Simulation summary

Formula, Case, Theory, Remark, Result
a free-standing (111) film of 5 cation layers cut from non-polar orthorhombic (Pbcn) HfO2, "indexed on a 4.9 × 5.7 × 5.2 Å cell, at -1.5% biaxial strain, bare", r²SCAN+rVV10, not checked against measurements; it may have no barrier to the lower form; only metastable; the k-mesh can miss a band edge, "E_vac − E_VBM at the surface with the higher E_vac 7.27 eV; depth of the valence band maximum below the lower of the two surface vacuum levels 7.13 eV; electron affinity (E_vac − E_C), higher-E_vac face 2.66 eV; E_vac − E_CBM on the side where the vacuum level is lower 2.51 eV"
"free-standing Hf0.5Zr0.5O2 slab (parent phase: antipolar orthorhombic Pbca, orientation: (100), cation layers: 6)", "indexed on a 10.0 × 5.2 × 5.1 Å cell, Hf and Zr in alternate planes, with 1 × (3 O replaced by 2 N) on each face per 27 Å² cell", one-shot HSE06 on r²SCAN+rVV10 orbitals and geometries, this method missed its lab check; the k-mesh can miss a band edge, bulk-referenced ionization potential on the side with the higher vacuum level 8.26 eV; bulk-referenced ionization potential on the side with the lower vacuum level 6.91 eV